β-Ga2O3 (C2/m), Mg on Ga's site, charge 0, spin 1/2, on the Ga site with 6 O at a mean 2.00 Å, about C1 symmetry, nucleus: Ga with 6 O at 1.93 to 2.09 Å, 2.09 Å from the atom with the most spin by HSE06 hybrid DFT (remark: the isotropic part lacks core polarization) => gallium-69 contact hyperfine constant -40.4 MHz, ⁶⁹Ga anisotropic hyperfine parameter b (A∥ = a + 2b) 0.34 MHz
monoclinic InGaZnO₄ (No. 10), complex of a F interstitial defect and a Si-on-Ga substitution (Fᵢ–Si(Ga)), Ga and Zn ordered in rows, charge +1, spin 1/2, about C1 symmetry, nucleus: Ga with 5 O at 1.87 to 2.13 Å, 3.58 Å from the atom with the most spin by HSE06 hybrid DFT (remark: a lower, rearranged state exists; the isotropic part lacks core polarization) => gallium-69 contact hyperfine constant -29.5 MHz, ⁶⁹Ga anisotropic hyperfine parameter b (A∥ = a + 2b) 3.23 MHz
wurtzite GaN, complex of a Ga monovacancy and a Si-on-Ga substitution (VGa–SiGa), charge 0, spin 1, about C1 symmetry, nucleus: Ga with 4 N at 1.91 to 1.99 Å, 5.15 Å from the atom with the most spin by DD-PBE0 on HSE06 geometries (remark: the ground state is unsure; the isotropic part lacks core polarization) => gallium-69 contact hyperfine constant -52.1 MHz, ⁶⁹Ga anisotropic hyperfine parameter b (A∥ = a + 2b) 0.49 MHz
zincblende GaAs, complex of a H interstitial defect and a Ga monovacancy (Hᵢ–V(Ga)), charge -1, spin 1/2, about Cs symmetry, nucleus: Ga with 4 As at 2.46 to 2.49 Å, 2.47 Å from the atom with the most spin, mean of 2 alike by HSE06 hybrid DFT (remark: probably depends on the cell's size; the isotropic part lacks core polarization) => gallium-69 contact hyperfine constant 10.3 MHz, ⁶⁹Ga anisotropic hyperfine parameter b (A∥ = a + 2b) 10.2 MHz